First-principles data

Formula & Case & Method & Remark & net spin magnetic moment in charge state +2 [Bohr magnetons] & Shortest bond length of the C atom, to O, charge state +2 [Å] & Atomic charge of C in the intrinsic atomic orbital basis, charge state +2 [e] \\
\hline
C interstitial near the SiO₂/4H-SiC(11̄00) interface & 1.1 Å into the amorphous SiO2 from interface 1, bonded to 1 C + 1 O at charge +2, bonded to 1 O + 2 Si at charge -2 & HSE06 & one site in one model; the defect moves or rebonds away from this site & 0.00 & 1.147 & 0.48 \\